the KLaO2(0001)/Ta2O5(110) interface was studied in r2SCAN+rVV10, where its work of separation equals 1.91 J/m², its shortest distance across equals 1.93 Å and its interface dipole equals -4.69 eV.
Be(0001)/Hf-terminated aluminium diboride-structured HfB2(0001) was studied in r2SCAN+rVV10, where its work of separation equals 4.25 J/m², its work of adhesion (at most twice the metal's surface energy) equals 3.99 J/m², its contact angle equals 0 degrees and its spacing equals 2.20 Å.
the Nb6C5(110)/Ba2ZnBi2(011) interface was studied in r2SCAN+rVV10 (remark: this method failed a lab check: work of separation), where its work of separation equals 1.84 J/m².
the CrN(100)/InP(100) interface was studied in r2SCAN+rVV10, where its work of separation equals 1.18 J/m², its shortest distance across equals 2.23 Å and its interface dipole equals -0.24 eV.
P63/m Si3N4(10-10) on Fm-3m MgSe(100) was studied in r2SCAN+rVV10, where its work of separation equals 1.63 J/m², its shortest distance across equals 2.00 Å and its interface dipole equals 0.62 eV.
Within r2SCAN+rVV10, K(110)/Hf-terminated orthorhombic perovskite-structured SrHfO3(101) (remark: this method failed a lab check: a work of adhesion's change between two substrates) is found to have a work of separation of 0.69 J/m², a work of adhesion (at most twice the metal's surface energy) of 0.26 J/m² and a contact angle of 0 degrees.
the AlInN2(010) [wurtzite (10-10)]/ScAl3N4(010) [wurtzite (11-20)] interface was studied in r2SCAN+rVV10, where its work of separation equals 1.84 J/m², its shortest distance across equals 1.56 Å and its interface dipole equals 0.40 eV.
Cmcm TiSi2(001) on Cmcm TlI(111) was studied in r2SCAN+rVV10 (remark: this method failed a lab check: work of separation), where its work of separation equals 0.63 J/m².
Within r2SCAN+rVV10, the LaMg(111)/Ti3Al(0001) interface is found to have a work of separation of 2.47 J/m², a shortest distance across of 2.52 Å and a contact potential of -1.78 eV.
K(110) on TaSi2(0001) (C40 structure) was studied in r2SCAN+rVV10, where its work of separation equals 0.90 J/m², its work of adhesion (at most twice the metal's surface energy) equals 0.26 J/m², its contact angle equals 0 degrees and its spacing equals 2.76 Å.
the BaTi2O5(001)/CaCd2P2(10-11) interface was studied in r2SCAN+rVV10, where its work of separation equals 0.69 J/m², its shortest distance across equals 2.30 Å and its interface dipole equals -1.57 eV.
the PdS(001)/SiC(110) (F-43m) interface was studied in r2SCAN+rVV10, where its work of separation equals 1.91 J/m², its shortest distance across equals 1.81 Å and its interface dipole equals -0.13 eV.
Within r2SCAN+rVV10, Co(0001) on TiO2-ended BaTiO3(001) (cubic perovskite structure) (remark: this method failed a lab check: a work of adhesion's change between two substrates) is found to have a work of separation of 1.71 J/m², a work of adhesion (at most twice the metal's surface energy) of 1.71 J/m² and a contact angle of 109 degrees.
I4/mcm W5Si3(101) on R-3c GaF3(01-12) was studied in r2SCAN+rVV10 (remark: this method failed a lab check: work of separation), where its work of separation equals 1.54 J/m².
the Ta2N(11-2-1)/rhombohedral GeTe(11-20) interface was studied in r2SCAN+rVV10 (remark: this method failed a lab check: work of separation), where its work of separation equals 2.34 J/m².
the Pt(100)/CuS2(100) interface was studied in r2SCAN+rVV10, where its work of separation equals 2.23 J/m², its shortest distance across equals 2.21 Å and its contact potential equals 0.55 eV.